Simulation summary

Formula, Space group, System, Functional, Remark, Result
AsP3, "Cm, monoclinic", "nanosheet, 2 monolayers", LDA, doubtful, electron affinity 4.96 eV
InPd2RhSc4, "R-3m, rhombohedral", "lithium-for-palladium substitution (LiPd), substituted fraction x = 1/8", MACE-MPA-0 (machine-learned potential), -, substitution energy 1.57 eV
Hg4Cd3MgSe8, "C2, monoclinic", -, HSE06, -, calculated energy band gap 1.72 eV
barium thioaluminate, "I422, tetragonal", -, r²SCAN, doubtful, hole conductivity effective mass (directional harmonic mean) 1.793 mₑ
AlRuTi5C3, "R3m, rhombohedral", "nitrogen-for-carbon substitution (NC) (site 3 of 3), substituted fraction x = 1/12", HSE06, -, substitution energy -1.93 eV
Li3CeSb2, P-3m1, -, PBEsol, -, unit cell dimension a 4.540 angstrom; lattice constant c 7.236 angstrom; theoretical density 5.201 g/cm^3; average distance from each atom to its closest neighbor 2.815 angstrom; shortest interatomic contact 2.715 angstrom
TlGdS2, "R-3m, rhombohedral", "neutral vacant sulfur site (VS), 28-atom simulation cell, with respect to the elemental phases", MACE-MPA-0 (machine-learned potential), -, E_form 3.54 eV
Li4Rb4SeSTe2, "I4mm, tetragonal", -, DD-RSH-CAM, -, calculated energy band gap 3.92 eV